Computed values

Task: estimate the SevenNet-l3i5+D3(BJ) (machine-learned potential) result for CuBiSCl2 (Cmcm).
Answer: formation energy per atom -0.7 eV atom⁻¹

Task: estimate the PW91 result for Ta3WC4 (C2/c) (remark: doubtful: it includes the strain energy of another functional's geometry).
Answer: formation energy per atom -0.5 eV atom⁻¹

Q: What does DFT (PBE) give for ZrNbC2 (R-3m) (remark: doubtful: it includes the strain energy of another functional's geometry)?
A: The formation energy per atom is -0.8 eV atom⁻¹.

Q: What does DFT (PBEsol) give for Lu2LaAlO6 (I4/m)?
A: The formation energy per atom is -2.9 eV atom⁻¹.

Q: What does PET-OMAD-S (machine-learned potential) give for Mg2SSe (Cm)?
A: The formation energy per atom is -1.3 eV atom⁻¹.

Q: What does DFT (PBE) give for olivine LMP (remark: not the ground state)?
A: The formation energy per atom is -2.2 eV atom⁻¹.

Task: estimate the rVV10 result for Pb3Ge2 (R-3m).
Answer: formation energy per atom 0.2 eV atom⁻¹

Task: estimate the DFT (PBEsol) result for Hf2ZrTiN4 (Pmm2) (remark: doubtful: it includes the strain energy of another functional's geometry).
Answer: formation energy per atom -1.9 eV atom⁻¹

Task: estimate the PBE+D4 result for Al2TeSe (R3m).
Answer: formation energy per atom -0.4 eV atom⁻¹

Task: estimate the DFT (LDA) result for K2Sn2Si2O7 (P-3m1) (remark: doubtful: it includes the strain energy of another functional's geometry).
Answer: formation energy per atom -2.4 eV atom⁻¹

Task: estimate the PBE+U result for Ca8VGe2O14 (C2).
Answer: formation energy per atom -3.0 eV atom⁻¹

Q: What does RPBE give for PbSnCdSe3 (I4mm) (remark: doubtful: it includes the strain energy of another functional's geometry)?
A: The formation energy per atom is -0.4 eV atom⁻¹.

Q: What does DFT (PBEsol) give for BaCaHf2O6 (P4/mmm)?
A: The formation energy per atom is -3.4 eV atom⁻¹.

Q: What does MACE-MPA-0 (machine-learned potential) give for ZrV2N3 (Immm)?
A: The formation energy per atom is -1.2 eV atom⁻¹.

Task: estimate the r2SCAN+rVV10 result for PtCoNiPdSi8 (R3m).
Answer: formation energy per atom -0.3 eV atom⁻¹

Q: What does DFT (PBE) give for Ag3Zn3Pb2 (Pmm2)?
A: The formation energy per atom is 0.1 eV atom⁻¹.

Task: estimate the DFT (PBE) result for Sr3FeWO7 (I4mm).
Answer: formation energy per atom -2.4 eV atom⁻¹

Task: estimate the PET-MAD-S 1.6 (machine-learned potential) result for W3AlC2 (P6_3/mmc).
Answer: formation energy per atom 0.1 eV atom⁻¹

Q: What does PBE+D3 give for gallium monosulfide (P6_3mc)?
A: The formation energy per atom is -0.7 eV atom⁻¹.
Experimentally, GaS (P63/mmc) has a formation enthalpy of -50 kcal/mol, or -1.08 eV/atom (298 K).

Task: estimate the PET-OMat-S (machine-learned potential) result for germanium carbide (P6_3/mmc) (remark: doubtful: it includes the strain energy of another functional's geometry).
Answer: formation energy per atom 0.8 eV atom⁻¹

Q: What does MACE-MPA-0 (machine-learned potential) give for ScAlO3 (R3)?
A: The formation energy per atom is -3.3 eV atom⁻¹.

Q: What does PET-OMat-S (machine-learned potential) give for HgCd4Te5 (I-4)?
A: The formation energy per atom is -0.4 eV atom⁻¹.

Q: What does DFT (PBE) give for Ga4P3Sb (Amm2)?
A: The formation energy per atom is -0.3 eV atom⁻¹.

Task: estimate the DFT (PBEsol) result for Ce2YO3 (P-3m1).
Answer: formation energy per atom -3.0 eV atom⁻¹

Task: estimate the DFT (PBEsol) result for In3Ga2AlAs6 (Cm).
Answer: formation energy per atom -0.3 eV atom⁻¹

Task: estimate the DFT (r2SCAN) result for YLuAl2O6 (I-42m).
Answer: formation energy per atom -3.6 eV atom⁻¹

Q: What does DFT (PBEsol) give for Mg2Co3Pd3C2 (P-4m2)?
A: The formation energy per atom is -0.1 eV atom⁻¹.

Task: estimate the DFT (PBEsol) result for MnFe6Pt2Co (P4mm).
Answer: formation energy per atom 0.0 eV atom⁻¹

Q: What does SevenNet-l3i5 (machine-learned potential) give for HfPdSi2 (Pmma)?
A: The formation energy per atom is -0.5 eV atom⁻¹.

Q: What does SCAN give for SiGa (F-43m) (remark: doubtful: it includes the strain energy of another functional's geometry)?
A: The formation energy per atom is 0.4 eV atom⁻¹.

Task: estimate the r2SCAN+rVV10 result for InAlO3 (R3m).
Answer: formation energy per atom -2.6 eV atom⁻¹

Q: What does PET-OMAD-S+D3(BJ) (machine-learned potential) give for Al5P2As2Sb (I-4m2)?
A: The formation energy per atom is -0.3 eV atom⁻¹.